DFT results

formula, symmetry, case, theory, remark, result
SiTiN₂O, I4mm, -, DFT (PBEsol), -, formation energy -1.6 eV/atom
Al₄CO₄, Cmc2₁, +1% equibiaxial strain in (001), r2SCAN+D3(BJ)-ATM, -, calculated smallest direct gap 4.421 eV
Nb₅Mo, Cmmm, "-3.6% [010] uniaxial strain, lateral dimensions fixed", LDA (VWN), -, density of states within about 0.2 eV of the Fermi level 1.171 states/eV per atom
Li₂ReBr₆, R3̄, -, r2SCAN meta-GGA, not the ground state, net magnetic moment 0.3 μB/atom
YScAl₂O₆, R3̄, -, DFT-LDA, -, calculated band gap 4.7 eV
Fe3GaSi2, P6/mmm, -, MACE-MPA-0 (machine-learned potential), -, volume 14 Å³/atom
Na₂LiPSe₄, I4̄, -, DFT (PBEsol), -, volume 24 Å³/atom
BiGaF₆, R3̄, "+1% biaxial strain in (112̄0), no Poisson relaxation", HSE06+BSE, -, binding energy of the lowest direct exciton 1.308 eV; energy of the lowest bright exciton 5.332 eV; refractive index at 589 nm with excitons 1.695
Au4CuIn, C2/m, -, PET-OMat-S (machine-learned potential), -, bulk modulus 117 GPa
Al₂SeSCl₂, P1̄, -, HISS, -, calculated band gap 5.3 eV
BeSnPAs, Cc, -, DFT (PBEsol), -, elastic Debye temperature 380.0 K
Pt₇Ni₂, P3̄1m, -, MEAM (force field), -, elastic constant C44 61.55 GPa; Poisson's ratio (Hill average) 0.381; longitudinal speed of sound in a polycrystal 4.312 km/s; transverse speed of sound in a polycrystal 1.893 km/s; elastic Debye temperature 262.6 K